1. amorphous InGaO_x (In/Ga = 1/2), O atom (bonded to 3 Ga; 3.06 Å from the defect) at interstitial H (charge -1; as a hydroxyl; nearest metals Ga at 2.5 Å, In at 2.7 Å, Ga at 2.8 Å, Ga at 3.0 Å and In at 3.1 Å): r2SCAN meta-GGA (remark: such values missed their lab check; a learned potential made the glass; metals trap two of the electrons, and in HSE06 such forms are almost never as stable as charge +1) C_Q (e²qQ/h) of ¹⁷O 5.48 MHz, asymmetry η<sub>Q</sub> of the quadrupole coupling tensor 0.37
2. a-In–Ga–Zn–O with cation ratio In:Ga:Zn = 3:2:1, O atom (bonded to 3 In and 1 Ga at 1.95 to 2.56 Å), quenched structure 5, no defects: r2SCAN with semicore states (remark: such values missed their lab check; a learned potential made the glass) C_Q (e²qQ/h) of ¹⁷O -2.00 MHz
3. amorphous In-Ga oxide (In:Ga = 2:1), O atom (bonded to 3 In and 1 Ga; 3.98 Å from the defect) at interstitial H (charge -1; as a hydroxyl; nearest metals Ga at 2.4 Å, In at 2.5 Å, In at 2.7 Å, In at 2.9 Å and In at 3.0 Å): HSE06 on r2SCAN geometries (remark: such values missed their lab check; a learned potential made the glass; the structure isn't a minimum in HSE06; it may ionize in a larger cell; metals trap two of the electrons, and in HSE06 such forms are almost never as stable as charge +1) C_Q (e²qQ/h) of ¹⁷O -2.49 MHz
4. amorphous Ga-Zn oxide (Ga:Zn = 5:1), O atom (bonded to 3 Ga and 1 Zn; 3.76 Å from the defect) at an O vacancy (charge +2; the missing O was bonded to 2 Ga and 1 Zn; nearest metals Ga at 1.8 Å, Zn at 2.4 Å, Ga at 2.5 Å, Ga at 3.2 Å and Ga at 3.5 Å): LAK on r2SCAN geometries (remark: such values missed their lab check; a learned potential made the glass; the sign means little, as η is near 1) C_Q (e²qQ/h) of ¹⁷O 1.82 MHz